Relaxed structures from a DFT study of interstitial Cu at the As core of the perfect 60° dislocation in AlAs (F-43m)

They can include metastable forms and reference structures, such as a clean host or a free molecule. Learned potentials proposed many of the starting structures, and made any amorphous part.

The defect in the dipole's cell (Al288As288Cu, charge +2, net moment 1 μB), relaxed in r2SCAN:
577
Lattice="18.933 -19.7561 -0.9002 22.6942 19.7561 0.4501 0 0 16.0645" pbc="T T T"
As 24.83 -0.435 -0.25
As 23.028 -3.708 0
Al 18.332 -2.87 -0.017
Al 25.337 -2.867 0.001
Al 23.197 -6.173 0.131
As 16.076 -3.73 0.077
As 20.682 -16.883 0.205
Al 23.062 -16.056 0.22
As 23.218 -13.584 0.237
As 25.628 -10.284 0.227
Al 20.948 -9.46 0.217
As 20.888 -6.995 0.155
As 27.973 -6.914 0.189
Al 16.265 -6.184 0.216
Al 30.31 -5.987 0.245
As 30.355 -3.424 0.155
Al 16.147 -16.062 0.264
As 16.301 -13.607 0.322
Al 18.601 -12.753 0.261
Al 25.571 -12.776 0.261
As 18.642 -10.292 0.262
Al 27.964 -9.43 0.263
As 11.124 -0.629 0.332
Al 14.069 -9.485 0.37
As 14.001 -7.045 0.362
Al 11.61 -3.015 0.365
Al 32.894 -2.761 0.448
As 11.783 -10.299 0.498
Al 9.45 -6.393 0.597
As 40.45 -0.444 0.591
Al 35.966 0.435 0.641
As 7.136 -7.077 0.71
As 9.44 -4 0.706
As 33.577 -0.367 0.707
As 36.532 2.853 0.778
Al 5.146 -2.874 0.861
Al 32.198 3.942 0.947
Al 34.495 7.041 0.892
Al 1.179 0.444 1.021
Al 8.16 0.354 0.983
As 32.179 6.343 0.998
As 5.745 -0.456 1.051
As 8.886 2.748 1.119
As 29.935 3.113 1.062
Al 29.847 10.265 1.094
Al 27.589 7.07 1.17
As 27.546 9.492 1.19
Al 11.382 3.502 1.287
As 11.347 6.033 1.258
As 25.335 6.181 1.296
Al 13.684 6.958 1.317
As 13.68 9.469 1.253
As 20.689 9.451 1.329
Al 16.029 10.286 1.315
Al 22.995 10.286 1.294
As 23.041 12.744 1.322
As 16.084 12.769 1.313
Al 18.443 13.569 1.347
Al 25.345 13.594 1.274
Al 25.469 3.737 1.361
As 18.431 6.165 1.376
Al 20.741 6.991 1.361
As 18.636 16.033 1.403
As 25.519 16.05 1.352
Al 21.006 16.879 1.399
As 16.283 2.864 1.451
As 23.226 2.856 1.467
Al 18.594 3.704 1.47
As 14.453 -0.49 1.607
As 21.36 -0.438 1.74
As 28.272 -0.368 1.736
Al 16.707 0.417 1.663
Al 23.628 0.421 1.716
As 19.516 -3.712 2.012
As 26.624 -3.653 2.05
Al 21.801 -2.878 1.976
Al 30.26 0.92 2.005
Al 14.925 -2.903 2.079
Al 28.968 -2.763 2.098
Al 19.564 -16.043 2.219
Al 22.061 -12.749 2.24
As 22.116 -10.28 2.225
Al 24.442 -9.457 2.222
As 17.422 -7.007 2.222
As 24.407 -6.979 2.152
Al 19.708 -6.171 2.151
Al 26.732 -6.133 2.176
As 17.234 -16.913 2.256
As 19.735 -13.581 2.26
Al 15.199 -12.748 2.337
As 29.13 -10.307 2.287
Al 17.496 -9.462 2.271
As 31.482 -6.879 2.28
As 15.21 -10.306 2.359
Al 12.86 -6.274 2.392
Al 33.865 -6.131 2.416
As 12.733 -3.839 2.365
Al 10.632 -9.54 2.528
As 34.026 -3.652 2.463
Al 36.459 -2.866 2.518
As 10.598 -7.129 2.585
As 37.019 -0.443 2.637
Al 39.39 0.417 2.615
Al 6.034 -6.25 2.739
Al 8.4 -3.157 2.748
Al 32.66 0.693 2.754
Al 35.528 3.782 2.804
As 6.089 -3.818 2.856
As 33.237 3.061 2.927
As 35.598 6.211 2.881
As 8.966 -0.749 3.029
As 2.237 -0.423 3.012
Al 4.618 0.404 3.033
Al 31.039 7.098 3.027
As 5.284 2.825 3.122
Al 7.715 3.603 3.121
Al 28.785 3.901 3.099
As 31.001 9.508 3.084
As 7.811 6.101 3.172
As 28.747 6.309 3.161
Al 10.176 6.932 3.24
Al 26.41 10.294 3.214
Al 12.517 10.352 3.241
As 12.718 2.812 3.347
As 14.916 6.166 3.345
Al 24.183 7 3.31
As 24.125 9.448 3.295
As 17.204 9.46 3.33
Al 19.533 10.275 3.337
As 26.426 12.73 3.266
Al 21.91 13.572 3.336
As 26.617 2.902 3.371
Al 15.057 3.693 3.424
As 21.898 6.156 3.374
Al 17.248 6.989 3.373
As 19.584 12.739 3.351
As 22.095 16.031 3.396
Al 24.424 16.901 3.363
Al 13.298 0.405 3.537
As 19.78 2.861 3.503
Al 22.063 3.703 3.463
As 17.884 -0.434 3.726
Al 20.164 0.417 3.715
Al 27.054 0.491 3.698
As 24.827 -0.435 3.761
As 23.025 -3.708 4.01
Al 18.342 -2.87 4.002
Al 25.335 -2.867 4.014
Al 23.196 -6.172 4.143
As 16.093 -3.739 4.095
As 11.22 -0.712 4.076
As 20.684 -16.886 4.216
Al 23.059 -16.053 4.211
As 23.217 -13.583 4.244
As 25.628 -10.286 4.237
Al 20.946 -9.46 4.228
As 20.887 -6.995 4.165
As 27.974 -6.917 4.205
Al 16.271 -6.194 4.233
As 30.356 -3.424 4.172
Al 16.148 -16.064 4.274
As 16.301 -13.608 4.327
Al 18.601 -12.754 4.272
Al 25.57 -12.778 4.261
As 18.641 -10.293 4.272
Al 27.966 -9.433 4.278
Al 30.311 -5.987 4.263
Al 14.076 -9.51 4.382
As 14.016 -7.078 4.374
Al 11.608 -3.128 4.423
As 11.783 -10.305 4.516
Al 32.896 -2.761 4.465
Al 9.445 -6.407 4.623
As 40.459 -0.444 4.615
As 7.129 -7.079 4.73
As 9.412 -4.005 4.733
As 33.577 -0.366 4.722
Al 35.968 0.434 4.657
As 36.532 2.852 4.793
Al 4.983 -2.983 4.879
Cu 7.627 -0.755 4.934
Al 34.494 7.035 4.909
Al 1.192 0.441 5.044
Al 32.197 3.939 4.963
As 32.177 6.339 5.014
As 5.373 -0.614 5.071
As 29.934 3.109 5.077
Al 29.844 10.263 5.112
Al 9.572 0.609 5.237
As 9.079 2.967 5.168
Al 27.588 7.069 5.187
As 27.542 9.491 5.209
Al 11.504 3.663 5.33
As 11.406 6.142 5.281
As 25.334 6.18 5.313
Al 13.732 7.011 5.337
As 20.673 9.435 5.347
As 13.7 9.506 5.271
Al 16.045 10.305 5.332
Al 22.977 10.261 5.311
As 23.002 12.711 5.339
As 16.093 12.782 5.331
Al 25.299 13.535 5.29
Al 25.468 3.737 5.377
As 18.42 6.153 5.396
Al 20.73 6.977 5.38
Al 18.449 13.575 5.365
As 18.642 16.037 5.422
As 25.396 15.97 5.37
Al 21.012 16.88 5.42
As 16.267 2.852 5.478
As 23.226 2.856 5.484
Al 18.583 3.692 5.492
As 14.388 -0.499 5.684
Al 16.671 0.404 5.698
Al 23.633 0.421 5.731
As 21.368 -0.44 5.752
As 28.269 -0.369 5.751
As 19.525 -3.715 6.027
Al 21.808 -2.879 5.991
Al 30.259 0.917 6.022
As 26.622 -3.654 6.064
Al 14.937 -2.916 6.087
Al 28.967 -2.764 6.113
Al 19.563 -16.043 6.23
Al 22.06 -12.749 6.25
As 22.113 -10.28 6.238
Al 24.44 -9.458 6.233
As 17.431 -7.014 6.236
As 24.405 -6.98 6.165
Al 19.714 -6.174 6.166
Al 26.73 -6.134 6.19
As 17.232 -16.91 6.271
As 19.734 -13.581 6.273
Al 15.204 -12.765 6.349
As 29.13 -10.302 6.309
Al 17.5 -9.47 6.285
As 31.482 -6.878 6.299
As 15.221 -10.329 6.367
Al 12.869 -6.33 6.401
Al 33.865 -6.13 6.435
As 12.768 -3.902 6.381
Al 10.63 -9.549 6.547
As 34.027 -3.652 6.481
Al 36.461 -2.865 6.537
As 10.594 -7.138 6.61
Al 39.393 0.419 6.635
Al 8.38 -3.101 6.749
As 37.021 -0.443 6.655
Al 6.036 -6.254 6.767
Al 32.66 0.691 6.77
Al 35.528 3.777 6.82
As 6.086 -3.82 6.853
As 33.236 3.058 6.943
As 35.599 6.205 6.896
Al 31.038 7.093 7.044
As 2.212 -0.416 7.074
Al 4.578 0.424 7.089
As 5.281 2.837 7.102
Al 28.784 3.898 7.114
As 30.999 9.502 7.1
As 8.983 -0.72 7.152
Al 7.714 3.636 7.174
As 7.806 6.125 7.175
As 28.746 6.306 7.177
Al 26.41 10.294 7.235
Al 10.174 6.94 7.269
Al 24.183 7 7.328
As 24.124 9.448 7.312
As 17.199 9.452 7.349
Al 12.518 10.353 7.263
As 26.426 12.731 7.283
As 12.695 2.748 7.389
As 26.616 2.9 7.387
As 14.906 6.145 7.367
As 21.899 6.156 7.391
Al 17.239 6.979 7.396
Al 19.528 10.27 7.358
As 19.58 12.736 7.372
Al 21.905 13.57 7.361
As 22.087 16.03 7.428
Al 24.411 16.903 7.4
As 19.782 2.86 7.521
Al 15.036 3.664 7.461
Al 22.064 3.703 7.48
As 17.9 -0.439 7.734
Al 13.241 0.314 7.699
Al 20.176 0.416 7.725
Al 27.053 0.49 7.714
As 24.827 -0.436 7.777
As 23.027 -3.709 8.028
Al 18.352 -2.875 8.017
Al 25.336 -2.868 8.031
As 16.104 -3.744 8.106
As 20.68 -16.88 8.232
Al 23.058 -16.05 8.212
Al 20.947 -9.461 8.245
As 20.887 -6.996 8.183
As 27.972 -6.912 8.222
Al 16.279 -6.201 8.245
Al 23.196 -6.174 8.16
As 30.355 -3.423 8.188
Al 16.148 -16.062 8.293
As 23.215 -13.579 8.255
Al 18.601 -12.755 8.288
Al 25.567 -12.767 8.275
As 18.64 -10.294 8.291
As 25.625 -10.278 8.252
Al 27.963 -9.427 8.297
Al 30.31 -5.986 8.28
As 16.3 -13.606 8.35
Al 14.088 -9.545 8.391
As 14.039 -7.123 8.374
Al 11.651 -3.208 8.426
As 11.786 -10.314 8.531
Al 32.895 -2.761 8.482
As 11.208 -0.814 8.512
Al 9.436 -6.39 8.639
As 40.445 -0.442 8.647
As 9.4 -3.986 8.737
As 33.579 -0.367 8.739
Al 35.968 0.434 8.674
As 7.128 -7.089 8.752
As 36.533 2.852 8.81
Al 5.118 -2.874 8.882
Al 34.494 7.028 8.924
Al 32.197 3.936 8.979
As 32.177 6.336 9.031
As 5.667 -0.442 9.079
Al 1.172 0.449 9.089
Al 8.031 0.41 9.08
As 29.933 3.109 9.093
Al 29.843 10.255 9.131
As 8.861 2.767 9.189
Al 27.588 7.066 9.204
As 27.541 9.488 9.227
Al 11.369 3.504 9.336
As 11.341 6.032 9.296
As 25.334 6.179 9.33
As 13.678 9.465 9.287
Al 16.027 10.284 9.349
Al 22.992 10.284 9.328
As 16.084 12.767 9.348
Al 25.337 13.592 9.305
Al 25.469 3.736 9.393
As 18.428 6.162 9.415
Al 13.681 6.953 9.351
Al 20.739 6.989 9.397
As 20.686 9.448 9.364
As 23.036 12.742 9.356
Al 18.442 13.568 9.385
As 18.635 16.033 9.445
As 25.499 16.05 9.383
Al 21.004 16.88 9.449
As 16.28 2.855 9.501
As 23.227 2.855 9.5
Al 18.592 3.701 9.51
As 14.496 -0.494 9.744
Al 16.746 0.414 9.726
Al 23.633 0.42 9.747
As 21.368 -0.44 9.771
As 28.268 -0.37 9.767
As 19.525 -3.716 10.049
Al 21.808 -2.88 10.01
Al 30.258 0.916 10.034
As 26.621 -3.654 10.081
Al 14.961 -2.932 10.11
Al 28.966 -2.764 10.13
Al 19.563 -16.037 10.249
As 24.404 -6.979 10.183
Al 19.713 -6.175 10.185
Al 26.729 -6.133 10.208
As 17.231 -16.907 10.29
As 19.733 -13.577 10.292
Al 22.061 -12.75 10.267
As 22.113 -10.28 10.255
As 29.126 -10.312 10.321
Al 17.499 -9.469 10.305
Al 24.439 -9.456 10.251
As 17.428 -7.014 10.258
As 31.48 -6.884 10.314
Al 15.203 -12.757 10.374
As 15.216 -10.319 10.403
Al 12.907 -6.413 10.413
As 12.837 -4.017 10.36
Al 33.862 -6.134 10.451
As 34.023 -3.654 10.499
Al 10.628 -9.552 10.558
As 10.603 -7.142 10.611
Al 36.456 -2.866 10.557
As 37.013 -0.442 10.677
Al 39.382 0.423 10.662
Al 6.032 -6.245 10.776
Al 8.37 -3.116 10.783
Al 32.657 0.692 10.784
Al 35.529 3.778 10.837
As 6.08 -3.806 10.872
As 35.6 6.206 10.914
As 33.237 3.058 10.96
As 11.23 -0.942 11.148
As 8.828 -0.695 11.101
As 2.278 -0.413 11.078
Al 4.647 0.448 11.104
As 5.246 2.871 11.137
Al 28.784 3.897 11.131
Al 31.038 7.09 11.061
As 30.999 9.498 11.118
Al 7.663 3.656 11.178
As 7.79 6.137 11.196
As 28.746 6.305 11.194
Al 26.411 10.301 11.249
Al 10.159 6.926 11.278
Al 24.185 7.005 11.344
As 24.128 9.454 11.328
Al 12.512 10.344 11.276
As 26.426 12.74 11.299
As 12.676 2.798 11.406
As 26.616 2.9 11.403
As 14.9 6.152 11.38
As 21.902 6.16 11.408
Al 17.237 6.984 11.41
As 17.2 9.456 11.364
Al 19.532 10.275 11.373
As 19.59 12.74 11.387
Al 21.918 13.577 11.375
As 22.117 16.037 11.44
Al 24.45 16.91 11.413
As 19.787 2.863 11.537
Al 15.036 3.679 11.472
Al 22.068 3.707 11.497
Al 13.231 0.404 11.65
Al 27.055 0.49 11.731
As 17.923 -0.436 11.771
As 24.829 -0.436 11.794
Al 20.191 0.42 11.752
As 23.027 -3.71 12.047
Al 18.355 -2.875 12.042
Al 25.336 -2.867 12.048
As 16.107 -3.745 12.14
As 20.888 -6.998 12.202
As 27.972 -6.917 12.238
Al 23.197 -6.175 12.178
As 30.353 -3.426 12.204
As 20.672 -16.878 12.253
Al 16.148 -16.058 12.312
Al 23.039 -16.039 12.253
As 23.211 -13.572 12.28
Al 18.602 -12.752 12.309
Al 25.563 -12.764 12.3
As 18.64 -10.291 12.31
As 25.623 -10.276 12.272
Al 20.948 -9.463 12.264
Al 27.963 -9.433 12.311
Al 16.277 -6.199 12.269
Al 30.308 -5.99 12.295
Al 11.625 -3.151 12.28
As 16.3 -13.603 12.371
Al 14.083 -9.524 12.433
As 14.029 -7.097 12.443
As 11.786 -10.308 12.546
Al 32.89 -2.762 12.498
Al 9.457 -6.382 12.641
As 9.424 -3.977 12.74
As 40.468 -0.44 12.653
Al 35.956 0.437 12.691
As 7.141 -7.067 12.758
As 33.568 -0.366 12.756
As 36.533 2.853 12.828
Al 5.145 -2.856 12.914
Al 34.495 7.033 12.941
Al 32.197 3.936 12.996
As 32.179 6.336 13.048
As 5.748 -0.43 13.101
Al 1.207 0.445 13.093
Al 8.149 0.422 13.14
As 29.934 3.108 13.11
Al 29.849 10.271 13.143
As 8.867 2.801 13.189
Al 27.591 7.075 13.219
As 27.548 9.498 13.24
As 11.338 6.051 13.311
As 25.338 6.184 13.346
As 13.679 9.469 13.302
Al 22.995 10.288 13.344
Al 25.346 13.601 13.325
Al 11.369 3.534 13.371
Al 25.473 3.74 13.41
As 18.426 6.162 13.428
Al 13.681 6.959 13.369
Al 20.738 6.991 13.411
As 20.688 9.451 13.379
Al 16.029 10.287 13.365
As 23.043 12.747 13.372
As 16.087 12.769 13.363
Al 18.447 13.571 13.398
As 25.522 16.059 13.405
As 16.275 2.862 13.509
As 23.231 2.858 13.516
Al 18.591 3.701 13.522
As 18.646 16.035 13.456
Al 21.02 16.882 13.457
As 14.418 -0.493 13.676
Al 16.685 0.416 13.714
As 21.38 -0.439 13.792
As 28.268 -0.369 13.785
Al 23.642 0.423 13.767
Al 21.811 -2.88 14.029
As 19.527 -3.716 14.07
As 26.622 -3.654 14.098
Al 14.914 -2.915 14.109
Al 28.966 -2.764 14.146
Al 30.256 0.918 14.061
As 24.405 -6.98 14.202
Al 19.714 -6.174 14.204
Al 26.73 -6.134 14.224
As 17.232 -16.908 14.307
Al 19.563 -16.037 14.272
As 19.734 -13.577 14.311
Al 22.062 -12.75 14.294
As 22.114 -10.281 14.276
As 29.127 -10.31 14.339
Al 17.499 -9.465 14.325
Al 24.441 -9.458 14.273
As 17.429 -7.01 14.279
As 31.48 -6.883 14.329
Al 15.202 -12.755 14.395
As 15.217 -10.316 14.429
Al 12.854 -6.255 14.429
As 12.708 -3.814 14.371
Al 33.862 -6.133 14.465
As 34.024 -3.654 14.511
Al 10.634 -9.538 14.571
As 10.6 -7.126 14.626
Al 36.456 -2.866 14.565
As 37.013 -0.442 14.684
Al 39.382 0.422 14.662
Al 6.049 -6.232 14.789
Al 8.437 -3.104 14.803
Al 32.656 0.693 14.807
As 6.132 -3.791 14.89
Al 35.528 3.781 14.854
As 35.599 6.21 14.931
As 33.237 3.059 14.977
As 9.058 -0.733 15.066
As 2.292 -0.415 15.088
Al 4.67 0.436 15.115
Al 28.786 3.901 15.146
Al 31.041 7.099 15.075
As 31.003 9.509 15.13
As 5.253 2.864 15.157
Al 7.672 3.652 15.196
As 7.793 6.134 15.217
As 28.749 6.309 15.209
Al 10.161 6.929 15.3
As 24.132 9.458 15.343
Al 12.513 10.346 15.292
Al 26.417 10.307 15.264
As 26.44 12.747 15.314
As 12.691 2.767 15.391
As 26.618 2.902 15.42
As 14.902 6.151 15.395
As 21.904 6.162 15.421
Al 17.237 6.984 15.424
Al 24.187 7.008 15.358
As 17.201 9.456 15.379
Al 19.532 10.276 15.388
As 19.59 12.741 15.402
Al 21.919 13.577 15.389
Al 24.452 16.91 15.428
As 19.787 2.863 15.549
Al 15.027 3.676 15.479
Al 22.069 3.707 15.51
As 22.119 16.036 15.453
Al 13.171 0.321 15.596
Al 27.055 0.492 15.75
As 17.899 -0.432 15.757
Al 20.175 0.419 15.755
